DFT results

Within r2SCAN, interstitial Cl in TaB2 in P6/mmm (most stable site, Cl next to 1 B) (remark: the real crystal is probably full of vacancies, unlike this ideal one; rough, from a coarse k-mesh) is found to have a trace of the relaxation volume tensor of 25.1 Å3. A gallium-on-arsenic antisite neighboring hydrogen in an interstitial position in gallium arsenide (GaAs) (minimum-energy configuration at every charge state) was studied in DD-r²SCAN, where its relaxation volume of the defect with charge -1, electron chemical potential at the VBM equals 10.9 Å3, its Ω_rel for q = -1 with EF at the conduction-band minimum equals -7.2 Å3, its lower bound over defect orientations of the formation energy change per unit tensile biaxial strain in the (001) plane, charge -1, Fermi level at VBM equals -63 meV/%, its (dE_f/dε_∥)_max over orientations, (001) biaxial strain, tension positive, q = -1, EF = E_VBM equals -56 meV/%, its dE_f/dε for uniaxial stress ∥ [110] (ε > 0 in tension, q = -1, EF = E_VBM, min. over orientations) equals -34 meV/% and its max. dE_f/dε over orientations (uniaxial stress ∥ [110], tensile ε > 0, q = -1, EF = E_VBM) equals -24 meV/%. Within HSE06, indium on the hafnium site neighboring an oxygen monovacancy in monoclinic hafnia in P21/c, No. 14 (minimum-energy configuration at every charge state) (remark: not checked against measurements) is found to have a relaxation volume of the defect with charge -1, electron chemical potential at the VBM of 1.1 Å3, an Ω_rel for q = -1 with EF at the conduction-band minimum of 1.0 Å3, a change in formation energy per unit tensile biaxial strain in the (001) plane for charge state -1 with the Fermi level at the valence band maximum of -19 meV/% and a formation energy change per unit tensile strain under [100] uniaxial stress, q = -1, EF at the valence band maximum of -16 meV/%. Within r2SCAN, hafnium on the aluminum site neighboring hydrogen in an interstitial position in corundum (aluminum oxide) (minimum-energy configuration at every charge state) (remark: the pair may not be bound; not checked against measurements) is found to have a relaxation volume of the defect with charge +2, electron chemical potential at the VBM of 16.6 Å3, an Ω_rel for q = +2 with EF at the conduction-band minimum of 32.5 Å3, a change in formation energy per unit tensile biaxial strain in the (001) plane for charge state +2 with the Fermi level at the valence band maximum of -145 meV/%, a dE_f/dε for uniaxial stress ∥ [100] (ε > 0 in tension, q = +2, EF = E_VBM, min. over orientations) of -77 meV/% and a max. dE_f/dε over orientations (uniaxial stress ∥ [100], tensile ε > 0, q = +2, EF = E_VBM) of -8 meV/%. Gallium on the silicon site neighboring gallium on the silicon site in 4H-silicon carbide in P63mc, No. 186 (minimum-energy configuration at every charge state) was studied in r2SCAN (remark: the pair may not be bound; not checked against measurements), where its relaxation volume of the defect with charge -2, electron chemical potential at the VBM equals 9.1 Å3, its Ω_rel for q = -2 with EF at the conduction-band minimum equals 8.4 Å3, its change in formation energy per unit tensile biaxial strain in the (001) plane for charge state -2 with the Fermi level at the valence band maximum equals -169 meV/%, its dE_f/dε for uniaxial stress ∥ [100] (ε > 0 in tension, q = -2, EF = E_VBM, min. over orientations) equals -69 meV/% and its max. dE_f/dε over orientations (uniaxial stress ∥ [100], tensile ε > 0, q = -2, EF = E_VBM) equals -63 meV/%. Tantalum on the hafnium site neighboring hydrogen in an interstitial position in ordered Hf0.5Zr0.5O2 in Pc, No. 7 (atomically ordered alloy, global-minimum geometry for each charge state q) was studied in r2SCAN (remark: not checked against measurements), where its V_rel (q = 0) equals -0.9 Å3, its formation energy sensitivity to equibiaxial tensile strain in the (001) plane for the defect with charge 0, ∂E_form/∂ε equals 22 meV/% and its formation energy change per unit tensile strain under [100] uniaxial stress, defect charge 0 equals 25 meV/%. Within r2SCAN, substitutional antimony neighboring substitutional zinc in silicon (Si) (minimum-energy configuration at every charge state) is found to have a relaxation volume of the defect with charge -1, electron chemical potential at the VBM of 12.4 Å3, an Ω_rel for q = -1 with EF at the conduction-band minimum of 15.2 Å3, a change in formation energy per unit tensile biaxial strain in the (001) plane for charge state -1 with the Fermi level at the valence band maximum of -95 meV/%, a dE_f/dε for uniaxial stress ∥ [110] (ε > 0 in tension, q = -1, EF = E_VBM, min. over orientations) of -48 meV/% and a max. dE_f/dε over orientations (uniaxial stress ∥ [110], tensile ε > 0, q = -1, EF = E_VBM) of -41 meV/%. Within r2SCAN, carbon on the nitrogen site neighboring zinc on the aluminum site in aluminum nitride (AlN) (minimum-energy configuration at every charge state) (remark: the pair may not be bound; not checked against measurements) is found to have a relaxation volume of the defect with charge -2, electron chemical potential at the VBM of 8.5 Å3, an Ω_rel for q = -2 with EF at the conduction-band minimum of -5.0 Å3, a change in formation energy per unit tensile biaxial strain in the (001) plane for charge state -2 with the Fermi level at the valence band maximum of -408 meV/% and a formation energy change per unit tensile strain under [100] uniaxial stress, q = -2, EF at the valence band maximum of -146 meV/%.